Simulation summary

At the r²SCAN+D3(BJ) level, trigonal Hf2VSSe5 (space group P3m1) shows a net magnetic moment of 0.12 μB/atom.